{"compound": "tetragonal Na3SbS4", "space_group": "P-421c", "method": "PBEsol", "formation energy [eV atom⁻¹]": -0.79}
{"compound": "AuCu₃Al₂", "space_group": "I4₁/amd", "system": "(001) slab, 17.2 Å film", "method": "PBEsol", "average DOS within approximately ±0.2 eV of the Fermi level [states/eV per atom]": 0.294}
{"compound": "ordered In₀.₅Ga₀.₅Sb", "space_group": "Pmc2₁", "method": "r²SCAN", "mean atomic volume [Å³ per atom]": 31.9}
{"compound": "NbRu5Al4", "space_group": "P4/mmm", "method": "MGGAC", "average DOS within approximately ±0.2 eV of the Fermi level [states/eV per atom]": 0.567}
{"compound": "HfNb2Sb", "space_group": "Cmcm", "system": "(001) surface, 5.3 Å film", "method": "r²SCAN", "average DOS within approximately ±0.2 eV of the Fermi level [states/eV per atom]": 0.926}
{"compound": "A15 V3Pd", "space_group": "Pm-3n", "system": "Cd substituting for V, 1 in 24", "method": "r²SCAN+rVV10", "average DOS within approximately ±0.4 eV of the Fermi level [states/eV per atom]": 1.132}
{"compound": "Mg₄IrPdIn₂", "space_group": "P6̄m2", "system": "(112̄0) slab, 11.5 Å film", "method": "r²SCAN", "calculated VBM–CBM gap [eV]": 0.00}
{"compound": "MgHfSn₂", "space_group": "R3̄m", "method": "PET-OMAD-S (machine-learned potential)", "c44 [GPa]": 36.11, "ν_VRH": 0.286, "longitudinal sound velocity vl (polycrystalline) [km/s]": 3.877, "transverse wave speed cT in a polycrystalline solid [km/s]": 2.122, "Debye temperature from elastic wave velocities [K]": 251.6}
{"compound": "FrZnI₃", "space_group": "Cmc2₁", "system": "(010) slab, 22.1 Å film", "method": "mBEEF", "remark": "doubtful: it includes the strain energy of another functional's geometry", "surface formation energy [J/m2]": 0.07}
{"compound": "AlPSSe₃", "space_group": "P1", "system": "neutral Se on the S site, 36-atom cell", "method": "TASK", "calculated largest energy gap near the Fermi level [eV]": 2.498, "calculated ε(lowest unoccupied) − ε(highest occupied) [eV]": 2.498}
{"compound": "V₃C₂", "space_group": "Cmcm", "system": "(010) slab, 4.6 Å film", "method": "HSE06", "remark": "doubtful: it includes the strain energy of another functional's geometry", "surface formation energy [J/m2]": 3.94}
{"compound": "alpha-Mg₂C₃", "method": "optPBE-vdW", "calculated largest energy gap near the Fermi level [eV]": 1.709, "calculated ε(lowest unoccupied) − ε(highest occupied) [eV]": 1.709}
{"compound": "Sr₂Fe₂OSe₂F₂", "space_group": "I4/mmm", "system": "(100) slab, 8.0 Å film", "method": "HSE06", "remark": "doubtful: the run may have ended in a false, metastable or unconverged electronic or spin state", "net spin moment [μB per atom]": 0.84}
{"compound": "KMnTe₂", "space_group": "I4̄m2", "system": "(100) slab, 6.4 Å film", "method": "HSE06", "remark": "doubtful", "spin polarisation of the electronic states near the Fermi level [%]": 100}
{"compound": "KLi₂Sb", "system": "(010)-cut slab, about 14 Å thick (on the ordered crystal's own axes)", "method": "LDA", "calculated minimum direct band gap [eV]": 0.951}
{"compound": "SrPdP", "space_group": "P213", "system": "(001) surface, 12.7 Å film", "method": "r²SCAN", "workfunction [eV]": 3.56}